HSE06 on r²SCAN geometries gives an O atom (neighbours Ga at 1.85 Å (which has 4 O), Zn at 1.94 Å (4 O), Zn at 1.94 Å (4 O), Zn at 2.32 Å (3 O); 2.58 Å from the defect) at an O vacancy holding one H (charge -1; as H on metal; the missing O was bonded to 1 Ga and 2 Zn; nearest metals Zn at 1.5 Å, Ga at 1.6 Å, Zn at 1.9 Å, Ga at 3.2 Å and Zn at 3.2 Å) in amorphous GaZnO_x (Ga/Zn = 1/2) (remark: such values missed their lab check; a learned potential made the glass; metals trap two of the electrons, and in HSE06 such forms are almost never as stable as charge +1) a NQCC C_Q for ¹⁷O of 3.84 MHz and an electric field gradient asymmetry parameter of 0.58.